compound; system; theory; remark; Rice–Wang cohesion change ΔW_sep per antisite atom on the TiN fracture surface (negative means embrittling, positive means strengthening) [eV]; ΔW_sep, antisite on the TiN fracture surface, per unit area [J/m2]
Co substituting for Si at the coincidence interface of B20 CoSi(001) with TiN(001); one antisite atom per 0.77 nm², matched at 4:9 surface cells, rotated by 0°, TiN strained by -2.4% and -2.4%; r2SCAN meta-GGA; "this method missed its lab check; an idealized interface, with no sites tried inside the TiN; the host has moments that may be an artifact; the interface was relaxed in a higher electronic state; may not be fully relaxed"; 4.17; 0.87